DFT results

amorphous SiO₂ bearing 4.1 fluorine atoms per square nanometer, HfCl4 adsorbed, surface cell area 1.45 nm², p = 10 Pa
functional: transition-state theory on HSE06-D3(BJ)//r²SCAN+rVV10
remark: not checked against measurements; one patch of a glass that a learned potential made; the slab has a lower form
lg θeq for molecular adsorption at 250 °C, with no reactions considered: -6.2

a-Si₃N₄ with 4.3 NH₂/nm² and 4.3 NH/nm², Mo(CO)6 adsorbed on a full inhibitor layer of acetic acid (bound by AcOH + NH2* → C2H3O2* + NH3; 4.3 per nm²), surface cell area 1.16 nm², p = 10 Pa
functional: transition-state theory on r²SCAN+rVV10
remark: not checked against measurements; one patch of a glass that a learned potential made; the slab has a lower form; with estimated vibrations
lg θeq for molecular adsorption at 250 °C, with no reactions considered: -7.4